Calculated properties

formula & space group & method & remark & formation energy [eV/atom] \\
\hline
PbSiGe2 & Pmm2 & rSCAN & doubtful: it includes the strain energy of another functional's geometry & 0.22 \\